When Sc2Ti2O7 [Fd-3m] (at 8 GPa) is calculated with PBEsol, the computed lowest direct band-gap energy E_dir is 2.208 eV.
We ran LDA on rhombohedral SrLa2SnO6 [R-3] and found that its computed lowest direct band-gap energy E_dir is 4.324 eV.